Sc6ZnTe2 in P-62m
functional: DFT-r2SCAN
density: 4.88 g/cm³
energy above competing phases: 12 meV/atom
cohesive energy: 4.06 eV/atom
states at Fermi level: 0.98 per eV per atom

ordered Cd0.75Zn0.25Te in I-42m
functional: r2SCAN+rVV10
density: 5.77 g/cm³
energy above competing phases: 4 meV/atom
cohesive energy: 2.48 eV/atom

InGeO3 in P-31m
functional: DFT-r2SCAN
density: 5.35 g/cm³
energy above competing phases: 84 meV/atom
cohesive energy: 4.60 eV/atom

Ti5Ga2C3 in R-3m
functional: DFT-r2SCAN
density: 5.32 g/cm³
energy above competing phases: 0 meV/atom
cohesive energy: 6.09 eV/atom
states at Fermi level: 0.29 per eV per atom

Nb8RhSi2Sb4 in I-42m
functional: DFT-r2SCAN
density: 8.48 g/cm³
energy above competing phases: 18 meV/atom
cohesive energy: 5.64 eV/atom
states at Fermi level: 0.52 per eV per atom

NiAuSb4 in P21/c
functional: DFT-r2SCAN
density: 9.02 g/cm³
energy above competing phases: 11 meV/atom
cohesive energy: 3.16 eV/atom
states at Fermi level: 0.49 per eV per atom

Y8C3N in R-3m
functional: DFT-r2SCAN
density: 4.67 g/cm³
energy above competing phases: 12 meV/atom
cohesive energy: 5.68 eV/atom
states at Fermi level: 0.49 per eV per atom

vanadium monoboride in Pnma
functional: DFT-r2SCAN
density: 5.70 g/cm³
energy above competing phases: 8 meV/atom
cohesive energy: 6.32 eV/atom
states at Fermi level: 0.24 per eV per atom
measured: VB (orthorhombic, Cmcm): density = 5.6 g/cm³ (theoretical density)

Sr2GdBiO6 in P21/c
functional: DFT-r2SCAN
density: 6.99 g/cm³
energy above competing phases: -41 meV/atom
cohesive energy: 5.30 eV/atom

KNb6Se8 in P-6
functional: DFT-r2SCAN
density: 6.52 g/cm³
energy above competing phases: -3 meV/atom
cohesive energy: 5.06 eV/atom
states at Fermi level: 0.15 per eV per atom

Nb3Te2 in I4/mmm
functional: rev-vdW-DF2
density: 7.91 g/cm³
energy above competing phases: -9 meV/atom
states at Fermi level: 0.53 per eV per atom

Cs2NiO2 in I4/mmm
functional: r2SCAN+U
density: 4.50 g/cm³
energy above competing phases: -33 meV/atom